Simulation summary

formula	space group	system	functional	remark	result	experimental value
BaSr4Ca	Amm2	-	DFT-r2SCAN	-	volume per atom 56 Å³/atom	-
rhombohedral lithium iridium bismuth oxide LiIrBi₂O₆	R3	substitutional silicon on the bismuth site (site 2 of 2), substituted fraction x = 1/6	DFT-r2SCAN	-	substitution energy -2.4 eV	-
body-centered cubic gold	-	zinc at a substitutional site, substituted fraction x = 1/54	DFT-PBEsol	doubtful	density of states within about 0.4 eV of the Fermi energy 0.291 states/eV per atom	-
tetragonal Y₄Ge₂N	I4/mmm	-	optB88-vdW	-	calculated electronic band gap 0.0 eV	-
orthorhombic intermetallic Hf₅TaRu₆	Immm	neutral hafnium-on-ruthenium antisite (next to 6 Hf, 6 Ru and 2 Ta), 24-atom simulation cell	r2SCAN+SOC	-	density of states within about 0.4 eV of the Fermi energy 0.425 states/eV per atom	-
hexagonal intermetallic Fe₃In	P6₃/mmc	-	MACE-MPA-0 (machine-learned potential)	without LO-TO splitting	highest phonon wavenumber at q = 0 (without LO–TO splitting) 183 cm^-1	-
ZnSe	R3m	(11-20) surface, 8.0 Å film	HSEsol	-	calculated electronic band gap 3.0 eV	ZnSe (F-43m): band gap = 2.7 eV (p-type)
WMo2SnS8	Pm	sheet, 1 layer	PBEsol+DMFT	-	max. long-lived d moment (PM state) 0.148 μ_B; largest instantaneous d-shell magnetic moment 1.762 μ_B	-
triclinic vanadium tin selenide VSnSe₄	P1̄	-	r2SCAN+rVV10	-	B_0 35 GPa	-
trigonal titanium tantalum carbide TiTaC	P3m1	-	DFT-r2SCAN	-	a 3.078 Å; unit-cell parameter c 4.916 Å; D_calc 9.912 g/cc; average nearest-neighbor distance ⟨d_NN⟩ 2.155 Å; shortest interatomic distance 2.144 Å	-
TiTaNbIr	F-43m	-	SevenNet-0 (machine-learned potential)	-	volume per atom 17 Å³/atom	-
Ca2Pd	P-62m	(10-10) surface, 20.5 Å film	DFT-r2SCAN	-	density of states within about 0.2 eV of the Fermi energy 0.475 states/eV per atom	-
monoclinic cobalt titanium sulfide CoTi₂S₄	C2/m	-	DFT-r2SCAN	-	density of states within about 0.2 eV of the Fermi energy 0.595 states/eV per atom	-
monoclinic In₂Pd₄SnSbBi₂	Cm	-	PET-OMat-S (machine-learned potential)	-	Hill-averaged shear modulus G_H 21.64 GPa; Young's modulus E in the Hill approximation 59.51 GPa; highest Γ-point phonon frequency of the simulation cell 174.4 cm^-1; excess enthalpy over a mechanical mixture of C2/m InPd₂SnBi and C2/m InPd₂SbBi 3.952 meV per atom; Hill-averaged Poisson ratio 0.375; speed of sound (longitudinal, polycrystalline) 3.392 km s⁻¹	-
trigonal hafnium niobium carbide Hf₂NbC₃	P3̄m1	substitutional tantalum on the hafnium site, substituted fraction x = 1/8	TM	-	substitution energy 0.6 eV	-
tetragonal intermetallic RhNi₂Al₃	P4/mmm	-	DFT-HSE06	doubtful: it includes the strain energy of another functional's geometry	heat of formation -0.9 eV/atom	-
cubic intermetallic UNi₄In	F4̄3m	substitutional lead on the indium site, substituted fraction x = 1/4	DFT-PBEsol	-	DOS spin polarization near E_F 33.08 %	-
wolframite-type magnesium molybdate	-	substitutional germanium on the oxygen site (next to 1 Mg and 2 Mo), substituted fraction x = 1/16	vdW-DF-cx	-	net spin magnetization integrated over the cell 0.000 μ_B; largest atomic spin magnetic moment 0.619 μ_B	-
V2CoGa	P4/mmm	Al substituting for Co, 1 in 8	DFT-r2SCAN	-	density of states within about 0.4 eV of the Fermi energy 0.723 states/eV per atom; DOS spin polarization near E_F 8.54 %; net spin magnetization integrated over the cell 13.06 μ_B; largest atomic spin magnetic moment 1.615 μ_B	-
Ni2CuAl4	I4/mmm	-	DFT-PBEsol	-	volume per atom 13 Å³/atom	-
quadruple perovskite Mn₄Cu₃EuO₁₂	-	substitutional iron on the manganese site, substituted fraction x = 1/8	DFT-r2SCAN	not the ground state; doubtful: it includes the strain energy of another functional's geometry	substitution energy 1.9 eV	-
Pb4Cd2Se5Te	P-3m1	(10-10) surface, 7.4 Å film	TASK	-	calculated electronic band gap 1.6 eV	-
rhombohedral lead tin selenide PbSnSe₂	R3m	-	r2SCAN+rVV10	-	volume per atom 29 Å³/atom	-
ZnInAsTe	R3m	(11-20) surface, 6.4 Å film	DFT-PBEsol	-	ionization energy 5.0 eV	-